Nb4CuGa (space group I422) / SevenNet-0 (machine-learned potential) / lowest optical phonon at the zone centre (negative if imaginary) 74.06 cm⁻¹